Relaxed structures from a DFT study of these cases:
- C on O's site with added H near the interface of amorphous Al2O3 on amorphous InGa3Zn2O8
- C on O's site near the interface of amorphous Al2O3 on amorphous InGa3Zn2O8

They can include metastable forms and reference structures, such as a clean host or a free molecule. Learned potentials proposed many of the starting structures, and made any amorphous part.

A periodic cell (Al52CGa30HIn10O157Zn20, net moment 1 μB), relaxed in r2SCAN:
271
Lattice="11 0 0 0 11 0 0 0 25.3497" pbc="T T T"
Ga 8.369 3.899 0.247
O 7.89 9.366 0.236
O 0.305 9.912 0.324
In 2.534 3.914 0.415
Zn 7.564 0.314 0.714
Zn 3.619 0.662 0.696
O 5.638 7.189 0.76
Ga 5.558 5.242 0.969
Ga 9.601 9.088 0.952
O 8.925 5.474 1.144
Ga 3.442 7.346 1.065
O 5.809 3.181 1.217
O 3.698 5.47 1.183
In 10.957 6.195 1.222
O 1.519 7.723 1.225
O 8.965 2.817 1.639
O 2.977 2.297 1.652
Zn 10.92 2.916 1.704
O 0.35 1.027 1.779
O 3.305 10.13 1.805
Zn 1.464 9.68 1.943
O 6.243 0.307 2.154
O 8.964 10.543 2.163
O 0.748 4.531 2.338
O 9.848 7.775 2.34
Ga 5.973 2.042 2.606
O 5.998 5.496 2.82
Zn 8.279 6.364 2.784
O 3.936 7.854 2.836
Ga 10.272 0.395 3.141
O 7.24 7.982 3.185
Zn 8.616 3.546 3.345
Ga 2.759 2.029 3.434
Ga 5.604 7.255 3.384
Ga 3.85 9.905 3.548
In 7.25 10.007 3.48
O 0.34 9.833 3.602
O 4.593 2.521 3.822
Zn 4.718 4.539 3.864
O 7.155 2.316 4.03
O 1.004 6.814 3.958
Ga 10.68 8.076 3.975
O 2.79 0.379 4.147
Ga 1.281 4.902 4.074
O 9.869 1.837 4.261
O 8.665 5.159 4.301
O 1.682 3.002 4.509
Zn 2.845 7.219 4.483
O 5.412 9.947 4.529
O 3.109 5.246 4.673
O 8.55 10.648 5.004
Zn 1.562 10.347 5.133
O 5.118 7.293 5.204
O 3.023 9.014 5.176
Ga 8.222 1.458 5.337
Ga 5.487 2.414 5.516
O 5.854 4.242 5.58
O 9.896 7.922 5.607
Zn 10.632 2.963 5.688
O 0.487 4.734 5.8
Ga 4.768 8.98 6.113
In 7.752 4.983 6.204
Zn 4.739 5.825 6.341
O 6.615 1.226 6.413
O 8.716 2.863 6.529
In 2.345 3.802 6.548
O 3.952 2.383 6.575
Zn 10.69 6.309 6.613
O 0.366 10.282 6.584
In 8.935 9.429 6.67
O 6.81 9.045 7.068
O 0.738 2.365 7.216
O 1.27 7.122 7.429
O 4.505 10.635 7.382
O 9.131 5.713 7.507
Zn 1.395 0.569 7.643
O 6.243 5.931 7.603
O 3.524 5.136 7.674
Ga 0.79 8.809 7.681
O 4.205 8.076 7.841
Ga 6.399 10.735 7.798
O 8.409 0.041 8.143
Ga 4.374 1.684 8.219
In 7.78 2.27 8.438
O 10.063 8.893 8.466
Zn 2.813 6.702 8.64
O 2.023 9.768 8.643
In 6.207 7.694 8.785
O 2.736 1.27 8.949
Ga 0.041 2.619 8.94
Ga 5.304 4.787 8.921
Ga 3.878 9.607 8.912
O 6.018 1.192 8.963
O 7.006 4.045 9.22
Zn 8.686 5.129 9.288
O 4.353 3.228 9.368
O 10.998 0.775 9.51
O 9.41 3.121 9.521
O 1.299 3.825 9.464
O 5.657 9.666 9.646
Ga 9.412 10.811 9.769
O 4.884 6.353 9.926
O 7.896 7.293 9.914
Ga 9.647 7.838 9.916
Ga 2.733 2.853 10.195
Zn 1.683 10.984 10.238
O 10.139 6.145 10.342
O 2.014 6.971 10.476
O 8.171 0.859 10.706
Zn 6.285 0.22 10.797
In 0.866 5.247 11.048
O 9.897 9.412 11.01
O 3.015 9.74 11.037
O 2.175 1.519 11.429
H 4.836 3.934 11.432
O 2.829 4.253 11.49
In 9.005 2.541 11.679
Zn 8.003 6.412 11.724
Ga 4.671 6.408 11.811
Ga 2.255 8.23 11.8
O 10.962 3.364 11.973
C 4.088 4.533 11.962
O 8.341 4.592 12.142
O 5.187 0.967 12.163
O 6.261 7.098 12.327
Zn 3.507 0.157 12.392
Ga 0.96 1.518 12.818
O 3.59 7.537 12.91
Ga 9.982 9.076 12.877
O 10.14 1.119 13.047
O 0.74 8.28 12.968
O 8.668 7.798 13.059
O 0.693 5.575 13.206
Ga 5.755 2.209 13.419
O 7.607 2.496 13.467
O 1.873 10.967 13.472
Al 0.178 3.982 13.638
Ga 6.903 8.297 13.565
O 6.783 10.076 13.726
Al 8.131 4.167 13.816
Zn 4.212 4.011 13.865
O 1.374 2.778 14.085
Al 0.779 6.98 14.214
O 9.906 9.913 14.532
O 9.708 3.947 14.612
Ga 9.711 0.765 14.826
O 7.567 5.548 14.78
Al 3.824 7.499 14.752
O 4.307 5.697 15.012
O 5.891 7.612 15.067
O 3.482 9.297 15.06
Al 2.109 10.453 15.126
O 5.579 1.395 15.184
O 2.187 6.771 15.204
Al 6.589 10.927 15.218
O 10.466 7.194 15.351
O 3.33 3.452 15.627
Al 5.956 5.814 15.655
Al 8.865 6.478 15.737
O 8.183 0.418 15.888
Al 1.612 2.511 15.875
Al 2.625 5.149 15.914
O 2.435 0.934 16.027
O 10.716 1.855 16.039
Al 10.143 8.889 16.037
O 0.934 4.271 16.14
O 8.411 8.189 16.102
O 0.851 9.611 16.087
Al 4.863 2.694 16.218
Al 10.015 3.574 16.436
O 5.943 4.115 16.442
O 5.893 9.835 16.427
Al 6.727 8.249 16.71
Al 4.226 9.382 16.684
O 9.121 5.163 16.915
O 8.266 2.859 16.971
O 4.211 7.672 17.017
O 6.83 6.381 17.162
Al 7.465 4.392 17.353
Al 8.114 1.208 17.496
O 2.773 5.346 17.649
O 4.457 1.97 17.724
O 3.099 10.197 17.662
O 1.727 2.523 17.825
Al 1.359 9.612 17.804
Al 2.856 1.017 17.95
O 10.346 9.081 18.092
Al 3.069 7.007 18.185
O 6.684 0.61 18.336
O 10.473 3.458 18.255
Al 1.335 4.344 18.27
O 1.583 7.949 18.274
O 6.995 8.56 18.441
O 9.519 0.775 18.484
Al 0.09 1.781 18.526
O 1.075 0.186 18.595
O 0.263 5.734 18.584
Al 7.399 6.849 18.92
Al 9.617 5.056 18.98
Al 10.917 7.426 18.971
O 7.659 4.775 19.073
O 9.143 6.868 19.088
Al 5.292 1.553 19.252
Al 9.605 10.21 19.349
Al 6.532 10.069 19.393
O 3.562 0.914 19.707
O 4.899 9.342 19.708
O 3.628 6.815 19.826
O 6.117 2.918 20.149
O 2.005 4.253 20.058
O 6.122 6.45 20.089
O 8.111 10.041 20.242
O 0.611 1.874 20.258
Al 1.13 0.137 20.491
Al 6.292 4.708 20.526
O 5.897 0.467 20.646
O 2.244 9.722 20.599
O 9.911 4.715 20.703
O 0.329 7.49 20.697
Al 5.065 7.822 20.696
Al 3.918 10.445 20.709
Al 3.07 5.484 20.818
O 10.588 10.297 20.778
Al 1.43 3.037 21.233
O 4.507 4.603 21.389
Al 6.713 1.831 21.507
Al 0.182 5.824 21.562
Al 1.871 8.14 21.561
O 6.404 8.546 21.684
O 1.945 6.239 21.947
O 3.728 8.217 21.929
Al 7.746 9.564 21.918
O 8.388 2.345 21.998
O 7.313 4.885 22.045
Al 8.996 4.212 22.167
O 1.147 0.384 22.286
O 2.807 2.45 22.255
O 0.535 3.97 22.406
O 4.05 10.937 22.502
Al 10.764 10.17 22.606
Al 4.25 3.398 22.665
O 9.237 9.055 22.742
O 9.921 6.034 22.802
O 7.24 0.091 22.886
O 5.744 2.466 22.858
Al 2.61 0.83 23.06
O 0.952 8.823 23.065
Al 8.569 1.355 23.488
Al 6.682 5.768 23.458
O 5.107 6.391 23.463
Al 4.317 7.912 23.535
Al 9.357 7.472 23.57
Al 5.503 10.803 23.552
O 10.075 0.479 23.895
O 9.344 3.773 23.966
Al 0.11 3.979 24.08
O 7.689 7.103 24.069
O 5.484 9.149 24.189
O 4.128 3.502 24.426
O 2.178 0.562 24.715
O 2.992 8.029 24.693
Al 5.783 2.61 24.777
O 6.702 4.57 24.836
Al 1.163 8.403 24.815
O 5.19 0.878 24.914
O 7.611 1.914 24.884
O 0.992 5.186 24.997
O 10.368 7.72 25.011
O 0.575 2.616 25.108
Al 6.68 8.187 25.092
Al 0.472 0.769 25.258

A periodic cell (Al52CGa30HIn10O157Zn20, charge +1, net moment 2 μB), relaxed in r2SCAN:
271
Lattice="11 0 0 0 11 0 0 0 25.3497" pbc="T T T"
Ga 8.368 3.898 0.236
O 7.876 9.37 0.23
O 0.29 9.897 0.292
In 2.524 3.894 0.436
Zn 7.566 0.321 0.718
Zn 3.616 0.666 0.684
O 5.617 7.185 0.736
Ga 9.593 9.082 0.934
Ga 5.55 5.225 0.963
Ga 3.443 7.33 1.009
O 5.803 3.183 1.212
O 3.692 5.458 1.168
O 8.952 5.456 1.163
O 1.52 7.715 1.203
In 10.985 6.182 1.252
O 8.981 2.812 1.619
O 2.998 2.28 1.676
Zn 10.927 2.864 1.695
O 3.299 10.097 1.735
O 0.37 0.984 1.768
Zn 1.45 9.686 1.906
O 8.985 10.545 2.146
O 6.272 0.338 2.186
O 0.786 4.457 2.33
O 9.869 7.786 2.335
Ga 6.037 2.083 2.623
O 6.013 5.494 2.804
Zn 8.304 6.394 2.768
O 3.934 7.812 2.786
O 7.261 7.986 3.119
Ga 10.295 0.372 3.153
Zn 8.682 3.667 3.279
Ga 5.624 7.271 3.331
Ga 2.817 1.998 3.454
Ga 3.86 9.855 3.455
In 7.289 10.002 3.474
O 0.375 9.819 3.6
O 4.642 2.531 3.866
Zn 4.767 4.564 3.896
O 0.95 6.71 3.889
O 7.271 2.439 3.956
Ga 10.707 8.061 3.971
O 2.871 0.336 4.14
Ga 1.264 4.806 4.081
O 10.003 1.841 4.281
O 8.729 5.229 4.31
Zn 2.799 7.127 4.324
O 5.422 9.769 4.414
O 1.749 2.934 4.581
O 3.108 5.198 4.684
O 2.954 8.902 5.048
O 8.644 10.669 4.951
Zn 1.598 10.326 5.11
Ga 8.311 1.514 5.22
O 5.16 7.21 5.164
Ga 5.486 2.442 5.559
O 5.902 4.25 5.624
O 10.061 8.002 5.665
Zn 10.716 2.888 5.835
O 0.526 4.685 5.835
Ga 4.624 8.841 5.975
O 6.656 1.154 6.143
In 7.819 4.974 6.208
Zn 4.807 5.839 6.402
O 8.765 2.856 6.511
In 2.443 3.85 6.525
Zn 10.751 6.308 6.606
O 4.045 2.413 6.741
In 9.122 9.566 6.705
O 0.571 10.304 6.691
O 4.544 10.429 7.016
O 7.094 9.145 7.224
O 0.947 2.414 7.418
Ga 6.327 10.799 7.386
O 9.19 5.723 7.498
O 1.333 7.047 7.486
O 6.32 5.983 7.65
Zn 1.611 0.584 7.672
O 3.646 5.069 7.75
O 4.229 8.02 7.786
Ga 0.86 8.747 7.753
O 8.824 0.247 8.095
Ga 4.458 1.892 8.449
In 8.022 2.215 8.483
O 10.135 8.891 8.507
O 6.127 1.133 8.726
Zn 2.895 6.702 8.675
Ga 3.876 9.748 8.686
In 6.198 7.793 8.771
O 3.142 0.733 8.896
Ga 5.448 4.809 8.931
O 2.043 9.512 8.89
O 7.123 3.984 9.134
Ga 0.326 2.691 9.165
Zn 8.787 5.14 9.273
O 9.632 3.215 9.563
O 4.504 3.272 9.669
O 5.487 9.644 9.659
O 0.197 0.879 9.791
O 1.554 3.929 9.76
Ga 9.568 10.9 9.791
O 7.838 7.277 9.944
Ga 9.567 7.884 9.932
O 4.872 6.256 9.968
Zn 1.862 0.02 10.318
O 10.175 6.221 10.341
Zn 6.315 0.177 10.572
O 8.206 0.982 10.602
O 2.217 6.933 10.649
Ga 3.025 3.318 10.727
O 9.784 9.455 11.025
In 0.829 5.374 11.198
O 2.943 9.818 11.318
O 2.428 1.745 11.489
In 9.138 2.603 11.661
Ga 4.279 6.413 11.716
Zn 7.758 6.377 11.706
Ga 2.15 8.324 11.91
O 5.287 0.905 12.041
O 3.224 4.722 11.965
O 0.046 3.468 12.13
O 8.274 4.567 12.106
H 5.8 4.424 12.279
O 5.981 6.947 12.36
Zn 3.592 0.184 12.504
Ga 1.011 1.623 12.737
Ga 9.817 9.07 12.874
O 10.216 1.138 12.956
O 3.433 7.498 13.002
O 8.459 7.818 12.988
O 0.602 8.328 13.006
C 5.409 3.775 13.058
Ga 6.05 1.927 13.319
O 0.708 5.663 13.299
O 1.881 0.106 13.494
O 7.826 2.387 13.539
Ga 6.686 8.261 13.497
Zn 3.469 3.854 13.69
O 6.63 10.055 13.744
Al 8.117 4.172 13.796
Al 0.281 4.084 13.894
O 1.607 2.847 13.997
Al 0.731 7.079 14.298
O 9.764 9.961 14.492
O 9.667 4.004 14.607
Ga 9.623 0.835 14.715
O 7.513 5.562 14.733
Al 3.749 7.512 14.813
O 4.174 5.693 14.985
O 5.546 1.414 15.069
O 5.777 7.601 15.06
O 3.41 9.335 15.071
Al 2.039 10.499 15.12
O 2.103 6.867 15.33
Al 6.53 10.886 15.258
O 10.355 7.263 15.351
O 3.32 3.447 15.637
Al 5.864 5.772 15.554
Al 8.766 6.516 15.734
O 0.903 4.313 15.819
O 8.124 0.446 15.865
O 10.692 1.923 15.891
Al 1.602 2.534 15.858
Al 2.592 5.199 15.909
O 2.395 0.96 16.045
Al 10.017 8.958 16.02
O 8.296 8.225 16.095
O 0.745 9.675 16.052
Al 4.844 2.693 16.178
Al 9.915 3.581 16.406
O 5.919 4.095 16.354
O 5.807 9.834 16.456
Al 6.611 8.216 16.711
Al 4.138 9.398 16.705
O 9.07 5.188 16.893
O 8.217 2.881 16.953
O 4.146 7.683 17.018
O 6.756 6.35 17.112
Al 7.403 4.432 17.319
Al 8.072 1.226 17.48
O 2.681 5.337 17.648
O 4.445 1.95 17.678
O 3.009 10.211 17.666
O 1.681 2.596 17.786
Al 1.262 9.644 17.776
Al 2.814 1.035 17.938
O 10.284 9.126 18.076
O 10.452 3.487 18.194
Al 2.984 7.019 18.175
O 1.508 7.979 18.246
O 6.655 0.609 18.316
Al 1.324 4.359 18.402
O 6.918 8.529 18.437
O 9.49 0.823 18.458
Al 0.053 1.819 18.539
O 1.026 0.235 18.578
O 0.228 5.742 18.584
Al 7.346 6.833 18.91
O 7.616 4.792 19.046
Al 9.567 5.075 18.959
Al 10.863 7.445 18.959
O 9.097 6.881 19.056
Al 5.266 1.56 19.232
Al 9.57 10.256 19.336
Al 6.487 10.056 19.382
O 3.521 0.95 19.684
O 4.835 9.358 19.663
O 3.57 6.814 19.803
O 6.091 2.917 20.136
O 1.994 4.261 20.106
O 6.066 6.44 20.076
O 0.59 1.916 20.25
O 8.077 10.061 20.209
Al 1.102 0.165 20.484
Al 6.25 4.705 20.533
O 5.848 0.466 20.62
O 2.211 9.751 20.588
O 9.888 4.716 20.675
O 0.293 7.506 20.679
Al 5.022 7.837 20.654
Al 3.89 10.473 20.688
O 10.554 10.337 20.764
Al 3.054 5.513 20.855
Al 1.409 3.037 21.276
O 4.48 4.602 21.396
Al 6.69 1.819 21.5
Al 1.836 8.163 21.547
Al 0.145 5.841 21.552
O 6.372 8.579 21.613
O 3.7 8.217 21.897
Al 7.723 9.575 21.89
O 8.367 2.352 21.981
O 7.292 4.888 22.033
O 1.902 6.265 21.95
Al 8.98 4.223 22.157
O 1.119 0.417 22.275
O 2.789 2.457 22.272
O 0.498 3.988 22.409
O 4.029 10.941 22.486
Al 10.733 10.187 22.597
Al 4.236 3.398 22.678
O 9.209 9.062 22.719
O 7.215 0.108 22.848
O 9.871 6.041 22.773
O 5.727 2.463 22.851
O 0.924 8.842 23.044
Al 2.591 0.826 23.057
O 5.09 6.39 23.427
Al 8.554 1.368 23.475
Al 6.667 5.77 23.451
Al 4.301 7.912 23.5
Al 5.485 10.806 23.535
Al 9.332 7.48 23.559
O 10.053 0.48 23.881
O 9.333 3.77 23.956
Al 0.098 3.97 24.09
O 7.665 7.114 24.054
O 5.474 9.145 24.153
O 4.12 3.492 24.437
O 2.97 8.015 24.65
O 2.171 0.548 24.708
Al 5.776 2.6 24.778
O 6.702 4.578 24.831
Al 1.142 8.391 24.791
O 5.19 0.867 24.909
O 7.6 1.916 24.876
O 0.982 5.171 25.009
O 10.353 7.704 24.997
O 0.575 2.597 25.096
Al 6.662 8.196 25.081
Al 0.463 0.751 25.245

A periodic cell (Al52CGa30HIn10O157Zn20, charge +4, net moment 1 μB), relaxed in r2SCAN:
271
Lattice="11 0 0 0 11 0 0 0 25.3497" pbc="T T T"
O 7.828 9.363 0.186
O 0.244 9.861 0.325
Ga 8.25 4.05 0.364
O 5.418 7.157 0.368
In 2.47 3.851 0.559
Zn 7.503 0.269 0.677
Zn 3.577 0.584 0.659
Ga 9.535 9.07 0.931
Ga 5.472 5.252 0.959
Ga 3.375 7.331 1.007
O 5.892 3.2 1.213
O 3.629 5.451 1.2
O 8.909 5.567 1.163
O 1.467 7.702 1.188
In 10.963 6.186 1.297
O 8.918 2.879 1.624
O 3.019 2.193 1.688
Zn 10.859 2.815 1.748
O 3.252 10.03 1.729
O 0.325 0.953 1.806
Zn 1.4 9.651 1.932
O 8.935 10.547 2.111
O 6.214 0.347 2.166
O 0.774 4.411 2.312
O 9.831 7.801 2.337
Ga 6.025 2.086 2.634
O 5.979 5.575 2.76
Zn 8.251 6.436 2.795
O 3.93 7.777 2.78
O 7.178 8.028 2.965
Ga 10.223 0.332 3.191
Zn 8.672 3.659 3.341
Ga 3.838 9.822 3.445
In 7.251 10.023 3.445
Ga 2.827 1.968 3.477
Ga 5.599 7.32 3.454
O 0.34 9.803 3.618
O 0.902 6.686 3.826
O 4.635 2.571 3.854
Zn 4.765 4.606 3.888
O 7.242 2.448 3.981
Ga 10.672 8.046 3.973
Ga 1.249 4.785 4.065
O 2.891 0.306 4.162
O 9.958 1.885 4.256
O 8.714 5.267 4.303
Zn 2.745 7.11 4.301
O 5.407 9.671 4.385
O 1.736 2.921 4.569
O 3.082 5.204 4.648
O 8.674 10.69 4.866
O 2.937 8.861 5.054
Zn 1.587 10.3 5.102
Ga 8.297 1.522 5.246
O 5.204 7.186 5.265
Ga 5.524 2.474 5.528
O 5.926 4.294 5.601
O 10.008 7.979 5.658
Zn 10.736 2.864 5.799
O 0.495 4.688 5.813
Ga 4.596 8.83 6.002
O 6.636 1.118 6.095
In 7.84 5 6.204
O 8.731 2.898 6.524
In 2.442 3.87 6.501
Zn 4.83 5.786 6.486
Zn 10.72 6.297 6.599
In 9.106 9.587 6.64
O 4.083 2.471 6.712
O 0.511 10.319 6.653
O 4.544 10.438 7.005
O 7.099 9.152 7.21
O 0.981 2.383 7.338
Ga 6.328 10.814 7.397
O 9.156 5.775 7.545
O 1.235 7.093 7.52
Zn 1.68 0.559 7.609
O 3.555 5.117 7.739
Ga 0.804 8.799 7.748
O 6.347 5.918 7.756
O 4.223 8.041 7.829
O 8.827 0.299 7.971
Ga 4.498 1.969 8.414
In 8.067 2.256 8.515
O 10.069 8.982 8.548
Zn 2.851 6.735 8.593
O 6.17 1.206 8.706
Ga 3.882 9.797 8.695
In 6.211 7.824 8.752
O 2.026 9.632 8.795
O 3.187 0.814 8.879
Ga 0.39 2.691 9.07
Ga 5.601 4.851 9.135
Zn 8.89 5.116 9.316
O 9.718 3.215 9.53
O 7.231 4.005 9.469
O 5.532 9.712 9.599
Ga 9.652 10.828 9.606
O 0.214 0.91 9.743
O 4.57 3.329 9.669
O 1.616 3.924 9.676
Ga 9.539 7.919 9.989
O 5.001 6.342 10.074
O 7.763 7.473 10.138
Zn 1.882 0.125 10.28
O 10.145 6.255 10.372
Zn 6.422 0.191 10.517
O 8.321 0.905 10.524
O 2.241 6.968 10.574
Ga 3.057 3.332 10.689
O 9.914 9.502 11
In 0.879 5.411 11.072
O 2.982 9.9 11.206
H 7.495 4.069 11.432
O 2.574 1.752 11.501
In 9.405 2.379 11.604
Ga 4.229 6.295 11.744
Ga 2.205 8.393 11.779
O 3.21 4.698 11.944
Zn 7.37 6.895 11.918
O 0.179 3.519 12.018
O 8.22 4.115 12.083
O 5.573 0.629 12.203
Zn 3.763 0.162 12.427
O 5.849 6.063 12.691
Ga 1.251 1.619 12.815
Ga 9.969 9.315 12.834
O 10.492 1.051 12.921
O 3.52 7.645 12.885
O 0.698 8.493 12.95
O 8.338 8.278 12.982
O 0.792 5.801 13.218
O 5.182 3.157 13.375
O 2.181 0.192 13.591
Ga 6.434 1.085 13.722
O 8.086 1.988 13.672
Al 0.367 4.184 13.686
Zn 3.373 4.098 13.777
C 6.011 3.878 13.88
Al 8.088 3.917 13.928
O 1.67 2.972 14.026
Al 0.824 7.226 14.217
O 7.835 5.742 14.326
O 9.789 4.046 14.372
Ga 7.279 8.84 14.36
Al 5.961 5.926 14.534
O 9.686 10.092 14.51
O 6.715 10.497 14.625
Ga 9.57 1.033 14.663
Al 3.799 7.687 14.692
O 4.114 5.783 14.781
O 5.732 7.782 14.838
O 10.4 7.565 15.202
O 3.615 9.478 15.216
Al 2.261 10.637 15.227
O 2.162 7.081 15.31
O 5.532 1.474 15.422
Al 8.899 6.665 15.404
O 10.762 2.103 15.818
O 3.305 3.631 15.822
O 0.894 4.51 15.833
Al 1.533 2.745 15.904
Al 2.683 5.439 15.988
O 7.999 8.117 15.958
Al 10.207 9.196 16.004
O 0.892 9.844 16.03
O 8.446 0.659 16.141
O 2.595 1.218 16.088
O 8.045 3.309 16.172
Al 10.078 3.899 16.167
Al 6.682 0.299 16.327
Al 4.169 2.166 16.257
O 6.334 5.839 16.407
O 9.218 5.487 16.66
Al 6.23 7.641 16.735
Al 4.225 9.465 16.904
Al 7.569 4.778 16.989
O 4.333 7.702 17.022
O 5.899 9.909 17.176
Al 8.459 1.934 17.408
O 2.845 5.552 17.735
O 2.972 10.313 17.71
O 6.81 1.432 17.831
Al 1.248 9.654 17.815
O 1.515 2.777 17.877
O 10.29 9.174 17.906
O 4.223 1.941 18.002
O 9.845 3.321 17.971
Al 2.626 1.071 18.265
O 1.578 7.958 18.259
O 6.755 7.862 18.393
O 0.894 0.316 18.454
O 9.421 0.96 18.545
Al 1.68 4.49 18.546
O 0.262 5.521 18.536
Al 3.267 7.249 18.474
Al 10.926 1.922 18.575
O 7.708 4.85 18.728
Al 9.584 4.966 18.933
Al 10.973 7.289 18.943
Al 5.595 1.531 19.073
O 9.214 6.82 19.162
Al 9.472 10.319 19.173
Al 7.48 6.59 19.314
Al 6.166 9.386 19.281
O 4.399 8.719 19.446
O 7.883 9.967 19.79
O 5.343 10.972 19.826
O 2.812 0.835 20.02
O 3.551 6.5 20.052
O 0.367 1.954 20.269
O 6.226 2.683 20.337
O 1.967 4.183 20.282
O 6.078 6.099 20.273
Al 1.071 0.175 20.418
O 1.975 9.566 20.483
Al 3.697 10.261 20.499
O 9.842 4.658 20.652
O 0.347 7.319 20.663
O 10.415 10.35 20.653
Al 6.036 4.448 20.869
Al 4.913 7.464 20.908
O 6.331 8.581 21.073
Al 2.966 5.351 21.168
Al 1.267 2.912 21.363
O 4.376 4.351 21.587
Al 0.104 5.765 21.602
Al 1.732 8.122 21.592
Al 7.641 9.627 21.559
Al 6.887 1.818 21.798
O 3.562 8.306 21.924
O 8.527 2.374 22.133
O 0.993 0.37 22.214
Al 9.039 4.237 22.201
O 7.279 4.735 22.15
O 1.815 6.18 22.179
O 6.873 0.094 22.333
O 3.945 10.924 22.332
O 2.601 2.408 22.459
O 0.292 3.908 22.456
Al 10.604 10.207 22.505
O 9.041 9.105 22.57
O 9.755 6.003 22.758
O 5.138 6.583 22.823
O 5.706 2.42 22.948
Al 4.117 3.172 22.854
Al 2.483 0.682 23.001
O 0.756 8.822 23.018
Al 6.603 5.811 23.411
Al 5.373 10.826 23.379
Al 9.266 7.53 23.487
Al 4.218 7.945 23.506
Al 8.948 1.855 23.787
O 7.588 7.169 23.94
O 5.481 9.155 23.947
O 10.084 0.525 23.967
O 9.332 3.671 24.12
Al 0.124 3.944 24.188
O 4.106 3.438 24.568
O 2.887 8 24.625
O 2.135 0.415 24.673
O 7.549 1.833 24.848
Al 5.756 2.502 24.85
O 6.639 4.699 24.835
Al 1.046 8.387 24.778
O 5.141 0.779 24.858
O 0.967 5.173 25.049
O 10.261 7.712 24.95
Al 6.613 8.247 24.985
O 0.606 2.555 25.145
Al 0.472 0.688 25.298
